With PBEsol, we obtain for In substituting for Ge (next to 2 S and 1 Se) in a sheet of Ge2SSe (1 in 16) (remark: doubtful) a WF of 4.39 eV.